Computed values

| crystal | space group | system | theory | result |
|---|---|---|---|---|
| Sr2SnO2SeS | Cm | +0.5% biaxial strain in the (100) plane | r2SCAN | E(ε) − E(0) 0.374 meV/atom; mean biaxial stress (tension positive) 0.574 GPa |
| Ag4Zn2Si2Se3S5 | P1 | +4.5% uniaxial strain along [100], other dimensions held | PBEsol | E(ε) − E(0) 15.47 meV/atom; uniaxial stress (tension positive) 4.996 GPa |